Calculated properties

PBEsol gives Al at the Σ9 (114)[1-10] symmetric tilt grain boundary in fcc Ir (0.8 solute atoms per nm²) (remark: the same calculation in r2SCAN missed its lab check; a lower structure may exist) an E_seg at the most stable site (reference: most stable site in bulk Ir, negative = bound) of -0.42 eV.